Computed values

Calculations on a nanosheet of MoReSe4 (molybdenum rhenium selenide) (#8) (1 layer thick) with MACE-MPA-0 (machine-learned potential) (remark: doubtful: it includes the strain energy of another functional's geometry) yield a formation enthalpy of -0.45 eV atom⁻¹.

With hybrid DFT (HSE06), we obtain for Ba3SrSn2O8 (barium strontium tin oxide) (#38) a theoretical VBM–CBM gap of 4.47 eV.

With rigid-ion Morse (force field), we obtain for Sr2CaO3 (strontium calcium oxide) (#164) a bulk modulus of 88 GPa.

Calculations on Li substituting for Mg in Mg2RuH4 (Cmcm) (1 in 16) with hybrid DFT (HSE06) (remark: doubtful: the cell isn't fully relaxed) yield an energy of substitution of 1.14 eV.

Calculations on the (100) surface of BaScSi (barium scandium silicide) (#129) (thickness t = 4.8 Å) with DFT-PBEsol yield a DOS within ~0.2 eV of E_F of 1.689 states/eV per atom.

With PBEsol+DMFT, we obtain for FeCoSi (iron cobalt silicide) (#189) a largest screened d-shell local moment in the paramagnetic phase of 1.555 μB, a max. instantaneous d moment of 2.151 μB and a mass enhancement factor of 3.009.

With DFT (LDA), we obtain for a neutral missing copper atom (14-fold site) in Cu3ZnAl2 intermetallic (#74) (supercell of 24 atoms) a DOS within ~0.4 eV of E_F of 0.196 states/eV per atom.

Calculations on a neutral missing gallium atom (10-fold site) in MnFe6Ga6 intermetallic (#71) (pure-element reservoirs, 26-atom supercell) with DFT-PBEsol yield an E_f of 1.50 eV.

Calculations on ScPd4Au (Cmmm) with DFT-PBEsol yield a DOS within ~0.2 eV of E_F of 0.392 states/eV per atom.

With hybrid DFT (HSE06), we obtain for a neutral missing magnesium atom (8-fold site) in Mg6IrBi2 intermetallic (#157) (pure-element reservoirs, 27-atom supercell) (remark: doubtful: it includes the strain energy of another functional's geometry) an E_f of 1.44 eV.

With DFT (LDA), we obtain for the (10-10) surface of Zr2Ge (zirconium germanide) (#189) (thickness t = 12.8 Å) a DOS within ~0.2 eV of E_F of 0.949 states/eV per atom.

With DFT (r2SCAN), we obtain for CoPt3Ni4 intermetallic (#5) a volume per atom of 12.6 Å3/atom.

With BEEF-vdW, we obtain for a neutral missing oxygen atom in TlWOBr4 (#12) (supercell of 28 atoms) a DOS within ~0.4 eV of E_F of 0.601 states/eV per atom.

With DFT (r2SCAN), we obtain for the (100) surface of Nb2S (niobium sulfide) (#12) (thickness t = 6.8 Å) an electron work function of 3.88 eV.

Calculations on the (10-10) surface of Ca4RhAu3 intermetallic (#166) (thickness t = 4.3 Å) with MACE-MPA-0 (machine-learned potential) yield a surface energy γ of 0.64 J/m2.

With PET-OMat-S (machine-learned potential), we obtain for the (100) surface of Sr3Cr2O8 (strontium chromium oxide) (#5) (thickness t = 12.9 Å) a surface energy γ of 0.57 J/m2.

With hybrid DFT (HSE06), we obtain for a neutral missing chlorine atom in Rb2ReCl6 (rubidium rhenium chloride) (#225) (pure-element reservoirs, 36-atom supercell) (remark: not the ground state; doubtful: it includes the strain energy of another functional's geometry) an E_f of 2.64 eV.

Calculations on Pb substituting for Al (8-fold site) in Rh3CoAl4 (P4/mmm) (1 in 16) with DFT-PBEsol yield a DOS within ~0.4 eV of E_F of 0.405 states/eV per atom, a near-E_F spin polarization of 6.10 % and a maximum local spin moment of 0.396 μB.

Calculations on a neutral vanadium antisite on the palladium site in VPt2Pd intermetallic (#123) (pure-element reservoirs, 32-atom supercell) with DFT (r2SCAN) yield an E_f of -0.72 eV.

With r2SCAN+D3(BJ), we obtain for a zinc atom occupying an indium lattice site in InAlSe3 (indium aluminum selenide) (#9) (sublattice concentration 1/6) a theoretical largest spacing between adjacent energy levels near the Fermi level of 1.648 eV and a theoretical energy gap between occupied and unoccupied states of 0.000 eV.

Calculations on a neutral missing yttrium atom (4-fold site) in Y4RuIr intermetallic (#15) (supercell of 24 atoms) with DFT (r2SCAN) yield a DOS within ~0.4 eV of E_F of 0.688 states/eV per atom.

With r2SCAN+D3(BJ), we obtain for a nanosheet of ReW2S5Se (#8) (1 layer thick) an energy of cleavage of 0.47 J/m2.

With DFT-PBEsol, we obtain for the (110) surface of W2Cr intermetallic (#139) (thickness t = 10.8 Å) a DOS within ~0.2 eV of E_F of 0.804 states/eV per atom.

Calculations on the (101) surface of PtIn2 intermetallic (#140) (thickness t = 6.4 Å) with hybrid DFT (HSE06) yield an electron work function of 4.34 eV.

Calculations on a hafnium atom occupying a tungsten lattice site in WRu2 intermetallic (#15) (sublattice concentration 1/16) with DFT-PBEsol yield a DOS within ~0.4 eV of E_F of 0.803 states/eV per atom.

With r2SCAN-L, we obtain for a gold atom occupying a palladium lattice site in Sc4PdNi3 intermetallic (#166) (sublattice concentration 1/4) (remark: doubtful: it includes the strain energy of another functional's geometry) an energy of substitution of 0.27 eV.

With DFT (r2SCAN), we obtain for a bromine atom occupying a sulfur lattice site (6-fold site) in Nb3S4 (niobium sulfide) (#176) (4.17% Br doping) a lattice parameter a of 9.716 Å, a lattice constant c of 3.390 Å, a ⟨d_NN⟩ (dopant site, 6-fold coordination) of 2.737 Å and a relative change in mean atomic volume of 1.604 %.

With DFT (r2SCAN), we obtain for a neutral missing sulfur atom (site 4 of 4) in Mg3Pb4S7 (magnesium lead sulfide) (#166) (pure-element reservoirs, 42-atom supercell) an E_f of 3.74 eV.

With WC, we obtain for the (010) surface of K2HgCl4 (potassium mercury chloride) (#12) (thickness t = 8.3 Å) (remark: doubtful: it includes the strain energy of another functional's geometry) a surface energy γ of 0.21 J/m2.

Calculations on HfCoSi2 (hafnium cobalt silicide) (#63) with DFT-PBEsol (remark: without LO-TO splitting) yield a highest-frequency Γ mode without LO–TO splitting of 523 cm-1.

With DFT (r2SCAN), we obtain for the (10-10) surface of MgCuP (magnesium copper phosphide) (#186) (thickness t = 10.2 Å) (remark: doubtful: the cells may differ in a second way, such as a distortion that only some of them made, so their differences needn't come from the stated change) a surface energy γ of 1.04 J/m2.

With r2SCAN+D3(BJ), we obtain for Mg4Cd4S4Te3Se (I4/mmm) a volume per atom of 22.4 Å3/atom.